First-principles data

Within PBE, ScHf4N5 (I4/m) is found to have an average DOS within approximately ±0.2 eV of the Fermi level of 0.268 states/eV per atom.
Within PBE, Ge2Ni3PtSi2 (No. 99) is found to have an average DOS within approximately ±0.2 eV of the Fermi level of 0.325 states/eV per atom.
Within RPBE, InGaSb2 (R-3m) is found to have an average DOS within approximately ±0.2 eV of the Fermi level of 0.595 states/eV per atom and a mean Fermi speed of 8.737 10⁵ m/s.
silver antimony diselenide (AgSbSe2) (No. 166) was studied in MS2, where its average DOS within approximately ±0.2 eV of the Fermi level equals 0.106 states/eV per atom.
Within PBE, ReS2Te2W (No. 187) is found to have an average DOS within approximately ±0.2 eV of the Fermi level of 0.337 states/eV per atom.
Within PBE, mercury(II) sulfide (HgS) (No. 194) is found to have an average DOS within approximately ±0.2 eV of the Fermi level of 0.196 states/eV per atom and a mean Fermi speed of 4.225 10⁵ m/s.
Within rSCAN, BiCu (No. 166) is found to have an average DOS within approximately ±0.2 eV of the Fermi level of 0.452 states/eV per atom and a mean Fermi speed of 12.28 10⁵ m/s.
Within PBE, GaHgSb2Zn (No. 10) (external pressure of 8 GPa) is found to have an average DOS within approximately ±0.2 eV of the Fermi level of 0.395 states/eV per atom.
Ge2SbScTe5 (No. 160) was studied in rev-vdW-DF2 (remark: doubtful), where its average DOS within approximately ±0.2 eV of the Fermi level equals 0.149 states/eV per atom.
titanium monosulphide (TiS) (No. 194) was studied in optB88-vdW, where its average DOS within approximately ±0.2 eV of the Fermi level equals 0.628 states/eV per atom and its mean Fermi speed equals 2.617 10⁵ m/s.
Within PBE, AlGaNP (No. 25) (-0.5% (001) biaxial strain) (remark: doubtful) is found to have an average DOS within approximately ±0.2 eV of the Fermi level of 0.042 states/eV per atom.
PtCu5 (C2/m) (+1% uniaxial strain along [001]) was studied in PBEsol, where its average DOS within approximately ±0.2 eV of the Fermi level equals 0.318 states/eV per atom, its total energy per atom referenced to zero strain equals 0.456 meV per atom and its uniaxial stress σ (positive in tension) equals 1.331 GPa.
Within PBEsol, AlInTe2 (No. 166) (fixed LiAlTe2 cell) is found to have an average DOS within approximately ±0.2 eV of the Fermi level of 0.373 states/eV per atom and a mean Fermi speed of 8.085 10⁵ m/s.
Within LDA, NbPtTe4 (No. 10) is found to have an average DOS within approximately ±0.2 eV of the Fermi level of 0.651 states/eV per atom.
Within PBE, AgCuNiSn (No. 25) is found to have an average DOS within approximately ±0.2 eV of the Fermi level of 0.405 states/eV per atom.
Within PBEsol, AsGaInN (No. 160) (strained +2.25% in shear between [0001] and [1-100]) is found to have an average DOS within approximately ±0.2 eV of the Fermi level of 0.328 states/eV per atom, a total energy per atom referenced to zero strain of 0.491 meV per atom and a shearing stress (τ) of 0.381 GPa.